Computed values

Q³ α-cristobalite SiO2(101) surface (4.9 SiOH nm⁻²), band of the C-C stretch of CH bonded to two C and Hf (the higher in wavenumber of 2 such; 2 modes per cell) at the reacting site before the step O-Hf(C5H5)(NMe2)(OH)* + H2O → O-Hf(C5H5)(OH)2* + HNMe2 (earlier: HfCp(NMe2)3 binds at O-H and loses NMe2 as HNMe2, then H2O replaces the grafted group's NMe2 with OH, releasing HNMe2), cell covering 1.6 square nanometres
functional: rev-vdW-DF2
mean length of the stretching bonds: 1.422 Å

Si(100)-2×1 saturated with one OH and one H per dimer (OH groups aligned on one side of the row), band of the antisymmetric Mo-O stretch of O bonded to Mo and Si (mixed with the Si-O stretch of O bonded to Mo and Si; one mode per cell) at the reacting site after the step O-H* + O-MoO2Cl* → (O)2MoO2* + HCl (earlier: MoO2Cl2 binds at O-H and loses Cl as HCl), cell covering 1.2 square nanometres
functional: r2SCAN+rVV10
remark: the product may have lower forms
mean length of the stretching bonds: 1.887 Å
Cartesian force constant between the bond's two atoms (along the bond): 19.9 eV/Å²
share of the named motion in the band: 45 %

β-Si3N4(0001) with 6.0 NH2 and 6.0 NH per nm², band of the Si-N stretch of NH2 bonded to Si (mixed with the motion of the slab's own bonds; 9 modes per cell), 1.5 nm² cell
functional: rev-vdW-DF2
mean length of the stretching bonds: 1.741 Å